DFT results

DFT (PBE) gives Cd2 S1 Se1 in No. 160 (applied [112̄0]–[0001] shear of +5.4%) a mean distance to the nearest neighbour of 2.596 Å, a shortest distance from Se to its first shell of neighbours of 2.650 Å and a longest distance from Se to its first shell of neighbours of 2.686 Å.
DFT (PBE) predicts that Al1 Au1 Cl1 N1 in No. 160 has a density of states within about 0.2 eV of the Fermi level of 0.527 states/eV per atom and a mean Fermi velocity of 2.069 10⁵ m/s.